Calculated properties

- (1 0 0) Zr₅Ru surface [C2/m, #12], 20.5-Å-thick slab: r²SCAN surface energy 1.61 J/m²
- (0 1 0) IrCo₅Al₆ surface [Cmmm, #65], 6.1-Å-thick slab: r²SCAN surface energy 2.50 J/m²
- (112̄0) Na₂Li₂SrP₂ surface [R3̄m, #166], 4.4-Å-thick slab: rev-vdW-DF2 (remark: doubtful: it includes the strain energy of another functional's geometry) surface energy 0.65 J/m²
- (1 0 0) Ti₅WGe₂Si₂ surface [Cmmm, #65], 7.1-Å-thick slab: r2SCAN+SOC surface energy 1.85 J/m²